1. rhombohedral MgPbSSe (R3m, #160): revPBE formation enthalpy -0.8 eV/atom
2. monoclinic TaMo3CN (Cm, #8): SCAN (remark: doubtful: it includes the strain energy of another functional's geometry) formation enthalpy -0.3 eV/atom
3. HfSe2, sheet: r²SCAN+rVV10 (remark: doubtful: it includes the strain energy of another functional's geometry) formation enthalpy -1.5 eV/atom
4. orthorhombic AlBN2 (Pmmn, #59): rev-vdW-DF2 formation enthalpy -1.0 eV/atom
5. W2TeO9 (Cmmm): DFT (r2SCAN) (remark: doubtful: it includes the strain energy of another functional's geometry) formation enthalpy -1.8 eV/atom
6. orthorhombic SnFeGe (Ima2, #46), ferromagnetic configuration: DFT (PBE) formation enthalpy 0.0 eV/atom
7. orthorhombic ordered Cd0.5Mg0.5S0.5Se0.5 (Pmm2, #25): DFT (PBEsol) formation enthalpy -1.0 eV/atom
8. orthorhombic MoHfS4 (Cmmm, #65): DFT (PBEsol) formation enthalpy -0.9 eV/atom
9. orthorhombic W2Co6P3 (Pmmn, #59): DFT (PBE) formation enthalpy -0.4 eV/atom
10. orthorhombic ordered Ta0.5Nb0.5P (Imm2, #44): DFT (PBEsol) formation enthalpy -1.1 eV/atom
11. tetragonal NbPtSiP (P4/nmm, #129): MACE-MPA-0 (machine-learned potential) formation enthalpy -0.5 eV/atom
12. tetragonal SrLaInO4 (I4mm, #107): DFT (PBE) formation enthalpy -2.5 eV/atom